Computed values

r2SCAN+rVV10 run on Pb4SSe3 in P21/m, (100) surface, 8.6 Å film finished: calculated electronic band gap = 1.43 eV